Computed values

monoclinic Ga₂Al₃La₆Ge in C2 by PBEsol (remark: doubtful: the cell and its end members may not have kept one structure) → formation energy referenced to the Amm2 phases of La₂AlGa and La₂AlGe -2.428 meV per atom